Calculated properties

We ran r2SCAN meta-GGA on LaMnNi4 (space group P6_3/mmc) and found that its E(lowest non-FM order) − E(FM) is 101 meV per magnetic atom.
We ran r2SCAN+rVV10 on Fe2SbSe4Cl (space group C2/c) and found that its crystallographic density Dx is 4.90 g/cc and its cohesive energy is 3.53 eV atom⁻¹.
We ran r2SCAN meta-GGA on Mn5Fe2S8 (space group Amm2) and found that its theoretical energy band gap is 0.69 eV.
When Ba3Mn4Ni2P6 (space group I4/mmm) is calculated with r2SCAN meta-GGA, the net magnetic moment μ is 0.00 Bohr magnetons per atom.